Calculated properties

Crystal & Symmetry & Case & Theory & Remark & Result \\
\hline
Cs2TiF2I4 & C2/m & on the lattice of Cs2TiF2Br4 & r²SCAN & - & median ħω of optical transitions 4.504 eV \\
Al$_{3}$N$_{4}$Sc & No. 215 & - & GGA-PBEsol & - & median ħω of optical transitions 6.798 eV; energy per atom referenced to the Amm2 atomic arrangement -5.799 meV/atom \\
MgO$_{3}$Si post-perovskite & No. 63 & under biaxial strain of -3% in the (001) plane & r²SCAN & - & median ħω of optical transitions 15.06 eV; strain energy per atom 27.62 meV/atom; mean in-plane stress σ$_{∥}$ (positive = tensile) -18.69 GPa \\
Rb2AgBiF6 & Fm-3m & on the lattice of Rb2AgYF6 & r²SCAN & - & median ħω of optical transitions 9.467 eV \\
Bi4Ti3O12 & I4/mmm & at 2.5 GPa & GGA-PBEsol & - & median ħω of optical transitions 5.426 eV \\
beta-SSn & No. 63 & uniaxial strain ε = +1.6% along [010] & LDA & - & median ħω of optical transitions 2.443 eV \\
GeLa$_{4}$O$_{10}$Zr & No. 38 & - & GGA-PBEsol & - & median ħω of optical transitions 8.173 eV \\
AgAlGeS4 & P1 & - & PBE0 & - & median ħω of optical transitions 7.722 eV \\
AsMg$_{2}$N$_{3}$ & No. 36 & shear strain of +2.25% between the [100] and [001] directions & LAK & - & median ħω of optical transitions 9.082 eV \\
GaO$_{2}$SbSe & No. 99 & - & HSE06+BSE & - & median ħω of optical transitions 4.657 eV \\
orthorhombic perovskite BiInO$_{3}$ & No. 33 & - & r²SCAN & - & median ħω of optical transitions 6.462 eV \\
CrO$_{6}$Sr$_{2}$Ta & No. 87 & - & GW (G0W0 from r²SCAN) & not the ground state & median ħω of optical transitions 9.031 eV \\
BiCl$_{4}$Cu$_{2}$S$_{2}$Sb & No. 38 & - & GGA-PBEsol & - & median ħω of optical transitions 3.834 eV \\
HgSe$_{6}$Zn$_{5}$ & No. 1 & - & GGA-PBEsol & - & median ħω of optical transitions 3.845 eV \\
OSr & No. 194 & under biaxial strain of -1% in the (11$\bar{2}$0) plane & SCAN & - & median ħω of optical transitions 9.077 eV \\
2H-Te$_{2}$W & - & P = 2 GPa & HSE & - & median ħω of optical transitions 4.165 eV \\
STe$_{4}$Zn$_{5}$ & No. 82 & - & r²SCAN & - & median ħω of optical transitions 5.001 eV \\
O$_{6}$TeW & No. 148 & - & evGW0@r²SCAN & - & median ħω of optical transitions 7.379 eV \\
SnHfSe4 & P-42c & - & r²SCAN & - & median ħω of optical transitions 4.728 eV \\
O$_{3}$SrTi & No. 74 & - & B3PW91 & - & median ħω of optical transitions 8.180 eV \\
BiCa$_{2}$O$_{6}$Sb & No. 148 & - & r²SCAN & - & median ħω of optical transitions 7.396 eV \\
Tl2RbAsF6 & Fm-3m & - & GGA-PBEsol & - & median ħω of optical transitions 7.413 eV; harmonic average of the effective mass of holes over crystal directions 1.431 m₀ \\
Ba2ScBiSn2O9 & Cmmm & - & r²SCAN & - & median ħω of optical transitions 7.109 eV \\
Ba2Li2STeF2 & P4mm & - & r²SCAN+rVV10 & - & median ħω of optical transitions 6.567 eV \\
4H-S$_{2}$Sn & - & uniaxial strain ε = +1% along [11$\bar{2}$0] & r²SCAN+D3(BJ) & - & median ħω of optical transitions 5.832 eV; strain energy per atom 0.834 meV/atom; longitudinal stress in uniaxial tension (+) or compression (−) 1.187 GPa \\
O$_{5}$Ta$_{2}$ & No. 62 & - & GGA-PBEsol & - & median ħω of optical transitions 7.224 eV \\
Na3Ag3As2 & R-3m & on the lattice of Na3Ag3Sb2 & r²SCAN & - & median ħω of optical transitions 2.651 eV \\
Y5Ga3N8 & C222 & on the lattice of Sc5Ga3N8 & r²SCAN & - & median ħω of optical transitions 6.613 eV \\
As$_{2}$BaO$_{8}$Ti & No. 147 & - & r²SCAN & - & median ħω of optical transitions 8.510 eV \\
Sc2AlNbO7 & C2/m & C2/m order with 100% unlike pairs & GGA-PBEsol & - & median ħω of optical transitions 7.854 eV; energy per atom referenced to the Cm atomic arrangement 8.131 meV/atom \\
Na4AlGaF10 & C2/m & +3.6% shear strain between [100] and [010] & GGA-PBEsol & - & median ħω of optical transitions 14.46 eV; strain energy per atom 0.813 meV/atom; stress in shear 0.558 GPa \\
TiPtO4 & Imm2 & - & r²SCAN+D3(BJ) & - & median ħω of optical transitions 4.862 eV \\